Calculated properties

the gas-phase ion-pair formation e⁻ + MoCl(CO) → MoCl⁻ + CO⁺ + e⁻
functional: B2GP-PLYP-D3(BJ)//ωB97X-D3(BJ)
remark: not checked against measurements; a ground state's spin is unsure
thermochemical threshold at 0 K: 14.43 eV

aqueous [TiCl(H2O)5]³⁺, octahedral, singlet
functional: ωB97M-V/SMD//B3LYP-D4 with no outer waters
orbital energy of the HOMO: -12.361 eV
LUMO energy level (E_LUMO, potentially a diffuse state): -2.762 eV
ΔG_solv (implicit solvent): -1995.5 kJ mol⁻¹
μ (center-of-mass origin): 14.67 D

ferroelectric Pca2_1 Hf0.5Zr0.5O2(001) film sandwiched between W(110) electrodes under short-circuit conditions, 8 cation planes thick, ordered alloy, bcc W strained to fit the film, abrupt single-domain model, polarization counted from cubic fluorite, with 1/2 O removed and 1/2 N added for each outermost cation at its top interface, polarized toward the top interface
functional: r²SCAN+rVV10
remark: the same calculation in HSE06 missed its lab check
electron injection barrier at the electrode from which the polarization points away: 1.51 eV
n-type Schottky barrier with polarisation pointing towards the interface: 1.23 eV
Φp (P pointing away from the interface): 3.10 eV
hole Schottky barrier height with polarization pointing toward the interface: 3.39 eV

the I2 stacking fault on (0001) in a random wurtzite Al0.917B0.083N alloy, without segregation
functional: PBEsol on r²SCAN geometries
remark: the same calculation in r2SCAN missed its lab check
stacking-fault energy γSF: 187 mJ/m²

Bi-substituted polar orthorhombic Hf0.5Zr0.5O2 with Bi on 12.5% of cation sites and 3.12% of the O sites vacant to compensate it, stress-free, one Hf14Zr14Bi4O62 SQS, monodomain, 1 = long axis, 3 = polarization direction with fluorite as the nonpolar reference
functional: hybrid DFT (HSE06)
remark: not checked against measurements
elastic tensor component C44: 79 GPa
elastic tensor component C55: 48 GPa
elastic tensor component C66: 93 GPa

Ni3Sn (space group P63/mmc), r2SCAN structure
functional: DFT (r2SCAN)
ballistic conductance per unit area across the (0001) plane: 0.836 ×10¹⁵ S/m²
ballistic conductance per unit area across the (10-10) plane: 0.440 ×10¹⁵ S/m²
ballistic conductance per unit area across the (11-20) plane: 0.460 ×10¹⁵ S/m²
ballistic conductance per unit area across the (10-11) plane: 0.676 ×10¹⁵ S/m²

interstitial O in amorphous Ga-Zn oxide (Ga:Zn = 5:1), at a site where it rests at charge 0 as a peroxide ion, with O bonded to Ga at 1.87 Å, and O bonded to Ga at 1.87 Å, Ga at 2.11 Å, Fermi level at the conduction band minimum, against ½O2
functional: DFT (r2SCAN)
remark: a learned potential made the glass; not checked against measurements, and a related check on crystals missed; a single hole may be bound too weakly; one site in one model; includes a lasting rearrangement of the glass
E^f (q = -1): -0.37 eV

methylated amorphous SiO2 (a model of SiOCH), with 2.8 Si-CH3 and 1.4 OH per nm², reaction O-H* + Si(nPr)Cl3 → O-Si(nPr)Cl2* + HCl (Si(nPr)Cl3 = trichloro(propyl)silane), 1.45 nm² cell, gas at 10 Pa
functional: transition-state theory on r²SCAN+rVV10
remark: this method missed its lab check on sticking probabilities; one patch of a glass that a learned potential made; the slab may have a lower form
log₁₀ of the net reaction rate per surface site (s⁻¹) at 150 °C, side reactions ignored: -8.4
log₁₀ of the net reaction rate per surface site (s⁻¹) at 250 °C, side reactions ignored: -7.2
log₁₀ of the net reaction rate per surface site (s⁻¹) at 350 °C, side reactions ignored: -6.4
log₁₀ of the net reaction rate per surface site (s⁻¹) at 450 °C, side reactions ignored: -5.8

B substituting for one Mo atom at a depth of 4.6 Å in Mo(100)
functional: rev-vdW-DF2
B z-coordinate relative to the top atoms of the clean slab (positive towards vacuum): -4.56 Å
deviation of the boron atom from the regular lattice position: 0.51 Å
B–Mo NN distance: 2.40 Å
q_Bader(B): -0.68 e
maximum host-atom displacement: 0.11 Å

polar orthorhombic (Pca21) ZrO2 with Al on 6.25% of the cation sites, Gd on 6.25% of the cation sites and compensating vacancies on 3.12% of the O sites, stress-free, one quasi-random Zr28Al2Gd2O62 cell
functional: hybrid DFT (HSE06)
remark: not checked against measurements; a more distorted form of the stress-free polar phase is lower
lattice constant a: 5.292 Å
lattice parameter b: 5.071 Å
c-axis lattice parameter: 5.096 Å

a bilayer of H-MoSTe (S-Mo-Te from the bottom) on MoSe2 in AbA BcB stacking, sites lettered from the bottom, anions in capitals, strained to a common lattice
functional: optB86b-vdW
remark: not checked against measurements
potential step ΔV (upper minus lower vacuum): 1289.8 mV
interlayer shear frequency ωS in the rigid-layer model: 19.3 cm-1
LB mode frequency (rigid-layer approximation): 30.6 cm-1

zinc blende AlN with Hf on 6.25% of the cation sites and compensating vacancies on 2.08% of the cation sites, stress-free, one quasi-random Al44Hf3N48 cell
functional: HSE06 on r²SCAN+rVV10 geometries
remark: not checked against measurements
VBO vs. wurtzite phase, anion-site alignment: -0.19 eV
lowest unoccupied level relative to that of the wurtzite phase, aligned at the anions: -1.20 eV

wurtzite Al0.67Sc0.33N with Mg on 2.08% of the cation sites and Hf on 2.08% of the cation sites, stress-free, one quasi-random Al30Sc16HfMgN48 cell
functional: DFT (r2SCAN)
longitudinal bulk acoustic wave velocity along the c axis, open circuit: 8.49 km s⁻¹

V_O defect in the interface region of SiO2 on Si(001), 0.0 Å into the Si from interface 1, total charge 0, reaction: Si-Si + H2 → Si-H + H-Si
functional: hybrid DFT (HSE06)
remark: one path at one site in one model; the reactants have a lower arrangement; not checked against measurements
initial-state energy on the reaction path, measured from the bare neutral site and isolated H2: 0.86 eV

4H-SiC, N–N defect pair (N_C–N_C), 4H polytype, charge 0, Cs symmetry, local vibrational mode: the 2nd highest of 2, in a phonon gap
functional: PBEsol at r²SCAN's lattice
remark: its lab check passed, but had no case like this
harmonic wavenumber ν̃: 647 cm-1

Mo monomer on Cu(111) with a quarter of the first-layer atoms replaced by Pt
functional: transition-state theory on RPBE with r²SCAN+rVV10's prefactor
remark: not checked against measurements; the added element's arrangement is assumed
rate constant k_hop(25 °C) per path, easiest direction: 7.1e+07 s⁻¹
rate constant k_hop(100 °C) per path, easiest direction: 5.4e+08 s⁻¹
rate constant k_hop(250 °C) per path, easiest direction: 5.4e+09 s⁻¹
rate constant k_hop(400 °C) per path, easiest direction: 1.9e+10 s⁻¹